Simulation summary

[GGA-PBEsol] Zr8CoNi3 (P422): V/N = 17.7 Å^3/atom
[PET-OMat-S (machine-learned potential)] ZnSiN2 (I-42d), +2% biaxial strain in the (110) plane: V/N = 10.8 Å^3/atom
[AM05] Mg3La3Zn2Al (P-62m): V/N = 24.8 Å^3/atom
[PET-OMAD-S (machine-learned potential)] MgZn4S4Se (R3m): V/N = 20.4 Å^3/atom
[r2SCAN+rVV10] YPt2Ge2 (I4/mmm): V/N = 18.3 Å^3/atom
[r2SCAN+D3(BJ)-ATM+SOC] ZrTa3Si4Te4 (I4mm), (001) biaxial strain, ε = +1.2%: V/N = 21.8 Å^3/atom
[r²SCAN] Zn5S2Se3 (Imm2), uniaxial strain ε = +2.4% along [010]: V/N = 21.6 Å^3/atom
[DFT-LDA] In3P2As (Imm2): V/N = 25.5 Å^3/atom